[TaO(C₂H₄NO₂)(OH)₃]⁻ in aqueous solution, distorted octahedral, singlet, ligand bound by 1 O on N and 1 carbonyl O, protonated at amide N; ligand, in any protonation state: acetohydroxamate by ωB97M-V/SMD//B3LYP-D4 with no outer waters => Wiberg bond order from Ta to the ligand's O on N 0.52, Wiberg bond order from Ta to the ligand's carbonyl O 0.27, Wiberg bond order from Ta to oxo 1.61, lowest Wiberg bond order from Ta to hydroxide 0.70, highest Wiberg bond order from Ta to hydroxide 0.74